Computed values

Mg4CuAu2Ge [C2/m] was studied in r2SCAN, where its ΔEf equals -0.35 eV atom⁻¹.
Mg2ScZn [I4/mmm] was studied in LDA (remark: doubtful: it includes the strain energy of another functional's geometry), where its ΔEf equals -0.19 eV atom⁻¹.